DFT results

Compound & Space group & Method & Result \\
\hline
Cr$_6$B & No. 47 & r²SCAN & crystallographic density D$_x$ 6.55 g cm⁻³; energy relative to the most stable decomposition products 42 meV/atom; cohesion energy 3.95 eV atom⁻¹; DOS(E$_F$) 0.20 per eV per atom \\
NbGe$_5$ & No. 2 & r²SCAN & atomic volume 19.6 Å^3/atom \\